DFT results

Calculations on an added oxygen atom in amorphous Ti35Si22N43 (in one cell, at the most stable site, with nearby atoms Si 1.71, Ti 2.09, Ti 2.14, Ti 2.17, Ti 2.30 Å away, without zero-point energy) with RPBE on rescaled r2SCAN geometries (remark: not checked against measurements; a site's energy may be too low, if the glass itself settled; a most stable site has a host atom moved to another place, and a lower one may have been missed; a learned potential made the glass) yield a solution energy Es per dissolved atom at the energetically preferred site, from O2 gas (spin S = 1) of -3.75 eV.